Computed values

## GaBN₂ (space group R3m)
PET-OMAD-S (machine-learned potential) results
shear modulus (Hill average): 135.8 GPa
Young's modulus (Hill average): 343.2 GPa
elastic constant C11: 383.8 GPa
elastic constant C12: 173.8 GPa
elastic constant C13: 112.7 GPa
elastic constant C33: 644.0 GPa

## inverse Heusler AlCoCr₂
DFT (PBEsol) results
remark: doubtful
density of states within about 0.2 eV of the Fermi level: 0.860 states/eV per atom
mean Fermi velocity: 1.633 10⁵ m/s

## ordered Ga₀.₅Al₀.₅Sb (space group Cm), (001) plane strained biaxially by +2%
AM05 results
volume: 23.4 Å³ per atom

## Mg3HgSTe3 (space group Pmm2), -1% uniaxial strain along [100]
DFT (PBEsol) results
mean electron effective mass: 0.15 electron masses